When the reaction [C2H5O]* + Ru(tmm)(CO)3 → [C2H5O]Ru(tmm)(CO)2* + CO (Ru(tmm)(CO)3 = tricarbonyl(trimethylenemethane)ruthenium) at a full inhibitor layer of ethanol (bound by EtOH + OH* → C2H5O* + H2O; 5.7 per nm²) on Co native oxide surface model: wurtzite CoO(0001), 5.7 OH/nm², all bridging (surface cell area 1.40 nm²) is calculated with HSE06-D3(BJ)//r2SCAN+rVV10 (remark: not checked against measurements; from a constrained structure, not a true saddle), the apparent activation energy relative to the separated reactants is 4.67 eV and the activation barrier from the adsorbed state is 5.04 eV. We ran RPBE//r2SCAN+rVV10 on the reaction HfCp2Me2 → HfC6H8* + C5H5* + CH3* (in which further bonds part too; HfCp2Me2 = bis(cyclopentadienyl)dimethylhafnium) on bare Mo(110) (1.12 nm² cell) (remark: r2SCAN+rVV10 missed its lab check on barriers; a higher saddle may lie on the way; other bonds change too; the saddle covers only part of the step) and found that its apparent activation energy relative to the separated reactants is 0.88 eV and its maximum activation energy from any minimum along the reaction path is 0.39 eV. We ran rev-vdW-DF2//r2SCAN+rVV10 on the reaction MoCl5 → MoCl4* + Cl* on a-Al2O3 with 7.2 F/nm² (surface cell area 1.11 nm²) (remark: r2SCAN+rVV10 missed its lab check on barriers; one patch of a glass that a learned potential made; the saddle may be that of another motion; the slab has a lower form) and found that its apparent activation energy relative to the separated reactants is -0.04 eV. When the reaction RuO4 → RuO4* (between the inhibitors) at a full inhibitor layer of 1-hexyne (bound by BuCCH → C6H9* + ½ H2; 6.3 per nm²), less one molecule per cell, on clean (0001) facet of Ru (surface cell area 1.57 nm²) is calculated with r2SCAN+rVV10 (remark: not checked against measurements; the top may be a constrained point on the way into the layer), the apparent activation energy relative to the separated reactants is -0.65 eV. We ran rev-vdW-DF2//r2SCAN+rVV10 on the reaction Ru(tmm)(CO)3 → C7H5O3Ru* + H* (by C-H scission; Ru(tmm)(CO)3 = tricarbonyl(trimethylenemethane)ruthenium) at a full inhibitor layer of pyridine (bound by pyridine → C5H4N* + ½ H2; 4.2 per nm²) on clean (111) facet of Pt (surface cell area 1.67 nm²) (remark: not checked against measurements; the inhibitors move aside, over an unknown barrier) and found that its apparent activation energy relative to the separated reactants is 1.62 eV, its activation barrier from the adsorbed state is 2.05 eV, its change in transition-state energy on inhibition, inhibited minus uninhibited, most favourable site on each surface is 3.94 eV and its final-state energy with products adsorbed, relative to reactants at infinite separation is 1.12 eV. When the reaction Ta(NtBu)(NMe2)3 → Ta(NtBu)(NMe2)2* + NMe2* (Ta(NtBu)(NMe2)3 = (tert-butylimido)tris(dimethylamido)tantalum) at a full inhibitor layer of butanethiol (bound by BuSH → C4H9S* + ½ H2; 6.1 per nm²), less one molecule per cell, on clean (111) facet of Cu (surface cell area 1.48 nm²) is calculated with rev-vdW-DF2//r2SCAN+rVV10 (remark: not checked against measurements; a surface atom is drawn up, over an unknown barrier; an inhibitor lifts off the surface, over an unknown barrier; an unconfirmed saddle; includes a rearrangement of the surface; the inhibitors move aside, over an unknown barrier), the apparent activation energy relative to the separated reactants is 1.63 eV, the activation barrier from the adsorbed state is 2.22 eV and the change in transition-state energy on inhibition, inhibited minus uninhibited, most favourable site on each surface is 2.39 eV. We ran rev-vdW-DF2//r2SCAN+rVV10 on the reaction O-H* + HfCl4 → O-HfCl3* + HCl at a full inhibitor layer of acetylacetone (enol) (bound by Hacac + OH* → C5H7O2* + H2O; 2.8 per nm²), less one molecule per cell, on Cu2O(100) with 5.6 bridging OH per nm² (a model of copper's native oxide) (1.43 nm² cell) (remark: not checked against measurements; the inhibitors move aside, over an unknown barrier) and found that its apparent activation energy relative to the separated reactants is -0.46 eV, its activation barrier from the adsorbed state is 1.08 eV, its change in transition-state energy on inhibition, inhibited minus uninhibited, most favourable site on each surface is 0.06 eV, its final-state energy with products adsorbed, relative to reactants at infinite separation is -0.67 eV and its net reaction energy with reactants and products at infinite separation is -0.58 eV. When the reaction Hf(NMe2)4 → C8H23HfN4* + H* (by C-H scission; Hf(NMe2)4 = tetrakis(dimethylamido)hafnium) at a full inhibitor layer of phenylphosphonic acid (bound by PhPO3H2 → PC6H6O3* + ½ H2; 2.0 per nm²) on clean (110) facet of W (surface cell area 1.48 nm²) is calculated with rev-vdW-DF2//r2SCAN+rVV10 (remark: not checked against measurements; an unconfirmed saddle; other bonds change too; the true top may be higher), the apparent activation energy relative to the separated reactants is -0.74 eV and the change in transition-state energy on inhibition, inhibited minus uninhibited, most favourable site on each surface is 2.30 eV. We ran optB88-vdW//r2SCAN+rVV10 on the reaction Ru(tmm)(CO)3 → Ru(tmm)(CO)2* + CO (Ru(tmm)(CO)3 = tricarbonyl(trimethylenemethane)ruthenium) at a full inhibitor layer of 3-hexyne (bound by hexyne + H* → C6H11*; 2.7 per nm²), less one molecule per cell, on amorphous WO3 with an OH density of 4.1 nm⁻², as a model of native W oxide (surface cell area 1.46 nm²) (remark: not checked against measurements; from a constrained structure, not a true saddle; one patch of a glass that a learned potential made) and found that its apparent activation energy relative to the separated reactants is 1.05 eV, its activation barrier from the adsorbed state is 1.95 eV and its change in transition-state energy on inhibition, inhibited minus uninhibited, most favourable site on each surface is 0.31 eV. We ran ωB97M-V//r2SCAN+rVV10 on the reaction O-[C3H9Si]* + MoO2Cl2 → O-MoO2Cl* + [C3H9Si]Cl at a full inhibitor layer of (dimethylamino)trimethylsilane (bound by SiMe3(NMe2) + H* → SiC3H9* + C2H7N; 3.1 per nm²) on OH-covered m-HfO2(-111) (terminal hydroxyls: 2.3 nm⁻², bridging hydroxyls: 2.3 nm⁻²) (surface cell area 1.31 nm²) (remark: not checked against measurements; an unconfirmed saddle) and found that its apparent activation energy relative to the separated reactants is 0.44 eV and its activation barrier from the adsorbed state is 0.86 eV. We ran rev-vdW-DF2//r2SCAN+rVV10 on the reaction HfCl4 → HfCl3* + Cl* at a full inhibitor layer of (dimethylamino)trimethylsilane (bound by SiMe3(NMe2) → SiC5H14N* + ½ H2; 1.9 per nm²), less one molecule per cell, on bare Ir(111) (1.59 nm² cell) (remark: not checked against measurements) and found that its apparent activation energy relative to the separated reactants is -1.70 eV, its activation barrier from the adsorbed state is 0.40 eV, its change in transition-state energy on inhibition, inhibited minus uninhibited, most favourable site on each surface is -0.39 eV and its final-state energy with products adsorbed, relative to reactants at infinite separation is -1.83 eV. When the reaction Ru(acac)2(CO)2 → C12H13O6Ru* + H* (by C-H scission, with the H going to the surface's N; Ru(acac)2(CO)2 = bis(acetylacetonato)dicarbonylruthenium) on clean TiN(100) surface (surface cell area 1.78 nm²) is calculated with r2SCAN+rVV10 (remark: this method missed its lab check on barriers), the apparent activation energy relative to the separated reactants is -2.25 eV. When the reaction Ru(PhEt)(Et-chd) → Ru(PhEt)* + Et-chd (with further changes of bonds; Ru(PhEt)(Et-chd) = (1-ethyl-1,4-cyclohexadiene)(ethylbenzene)ruthenium) on (0001)-oriented 4H-SiC whose topmost Si atoms each carry one OH (surface cell area 0.98 nm²) is calculated with r2SCAN+rVV10 (remark: this method missed its lab check on barriers; a lower path may exist; from a constrained structure, not a true saddle; on the hexagonally stacked one of this polytype's two terraces), the apparent activation energy relative to the separated reactants is 1.87 eV. We ran r2SCAN+rVV10 on the reaction Hf(NMe2)4 → C8H23HfN4* + H* (by C-H scission; Hf(NMe2)4 = tetrakis(dimethylamido)hafnium) at a full inhibitor layer of butanal (bound by butanal → C4H7O* + ½ H2; 6.1 per nm²), less one molecule per cell, on clean (0001) facet of Co (surface cell area 1.47 nm²) (remark: not checked against measurements; an unconfirmed saddle; the inhibitors move aside, over an unknown barrier; the reference layer relaxed to a lower form) and found that its apparent activation energy relative to the separated reactants is 1.21 eV and its activation barrier from the adsorbed state is 1.76 eV. We ran optB88-vdW//r2SCAN+rVV10 on the reaction O-H* + HfCl4 → O-HfCl3* + HCl at a full inhibitor layer of (dimethylamino)trimethylsilane (bound by SiMe3(NMe2) + H* → SiC3H9* + C2H7N; 2.3 per nm²), less one molecule per cell, on hydroxylated rutile SnO2(110), with 4.7 terminal OH and 4.7 bridging OH per nm² (surface cell area 1.29 nm²) (remark: not checked against measurements; an unconfirmed saddle; sensitive to the slab's thickness) and found that its apparent activation energy relative to the separated reactants is -0.95 eV, its activation barrier from the adsorbed state is 0.74 eV and its change in transition-state energy on inhibition, inhibited minus uninhibited, most favourable site on each surface is -0.07 eV. We ran rev-vdW-DF2//r2SCAN+rVV10 on the reaction O-[C3H9Si]* + AlHMe2 → O-AlHMe* + [C3H9Si]Me (AlHMe2 = hydridodimethylaluminium) at a full inhibitor layer of (dimethylamino)trimethylsilane (bound by SiMe3(NMe2) + H* → SiC3H9* + C2H7N; 0.7 per nm²) on methylated amorphous SiO2 with 2.8 Si-CH3/nm² and 1.4 OH/nm² (model of SiOCH) (surface cell area 1.45 nm²) (remark: not checked against measurements; one patch of a glass that a learned potential made; the slab may have a lower form) and found that its apparent activation energy relative to the separated reactants is 0.57 eV, its activation barrier from the adsorbed state is 1.33 eV, its final-state energy with products adsorbed, relative to reactants at infinite separation is -0.68 eV and its net reaction energy with reactants and products at infinite separation is -0.41 eV. When the reaction [C6H5N]H* + Hf(NMe2)4 → [C6H5N]Hf(NMe2)3* + HNMe2 (Hf(NMe2)4 = tetrakis(dimethylamido)hafnium) at a full inhibitor layer of aniline (bound by aniline + OH* → C6H6N* + H2O; 3.3 per nm²), less one molecule per cell, on hydroxylated hexagonal La2O3(0001), with 10.0 OH per nm² (1.20 nm² cell) is calculated with ωB97M-V//r2SCAN+rVV10 (remark: not checked against measurements; the slab has a lower form; the surface has many forms, and lower ones may exist), the apparent activation energy relative to the separated reactants is 0.34 eV, the activation barrier from the adsorbed state is 1.39 eV, the final-state energy with products adsorbed, relative to reactants at infinite separation is -0.15 eV and the net reaction energy with reactants and products at infinite separation is -0.17 eV. When the reaction O-H* + TiCl4 → O-TiCl3* + HCl at a full inhibitor layer of acetylacetone (enol) (bound by Hacac + OH* → C5H7O2* + H2O; 2.0 per nm²) on amorphous TiO2 with 4.1×10¹⁴ OH/cm² (surface cell area 1.46 nm²) is calculated with optB88-vdW//r2SCAN+rVV10 (remark: not checked against measurements; from a constrained structure, not a true saddle; one patch of a glass that a learned potential made; the products lie above the transition state), the apparent activation energy relative to the separated reactants is -0.81 eV and the change in transition-state energy on inhibition, inhibited minus uninhibited, most favourable site on each surface is 0.19 eV. We ran r2SCAN+rVV10 on the reaction N-H* + Ru(EtCp)2 → N-Ru(EtCp)* + EtCpH (Ru(EtCp)2 = bis(ethylcyclopentadienyl)ruthenium) at a full inhibitor layer of butanethiol (bound by BuSH + NH2* → C4H9S* + NH3; 3.4 per nm²), less one molecule per cell, on (2×1)-reconstructed Si(100) with each dimer capped by one NH2 and one H (NH2 groups all on the same side of the row) (surface cell area 1.18 nm²) (remark: not checked against measurements) and found that its apparent activation energy relative to the separated reactants is 2.29 eV, its final-state energy with products adsorbed, relative to reactants at infinite separation is 1.60 eV and its net reaction energy with reactants and products at infinite separation is 1.77 eV. We ran optB88-vdW//r2SCAN+rVV10 on the reaction Ru(EtCp)2 → Ru(EtCp)* + EtCp* (Ru(EtCp)2 = bis(ethylcyclopentadienyl)ruthenium) at a full inhibitor layer of aniline (bound by aniline → C6H6N* + ½ H2; 3.0 per nm²) on clean (111) facet of Rh (surface cell area 0.99 nm²) (remark: not checked against measurements; an unconfirmed saddle; its electronic state is in doubt; r2SCAN+rVV10's magnetism here may be an artefact; the inhibitors move aside, over an unknown barrier) and found that its apparent activation energy relative to the separated reactants is 2.52 eV and its change in transition-state energy on inhibition, inhibited minus uninhibited, most favourable site on each surface is 4.66 eV. We ran RPBE//r2SCAN+rVV10 on the reaction MoF6 → MoF4* + F* + F* (in which further bonds part too) on bare Ta(110) (1.23 nm² cell) (remark: r2SCAN+rVV10 missed its lab check on barriers; a higher saddle may lie on the way; a lower path may exist; from a constrained structure, not a true saddle; its electronic state is in doubt; other bonds change too; the path was followed in a higher electronic state) and found that its apparent activation energy relative to the separated reactants is -2.18 eV.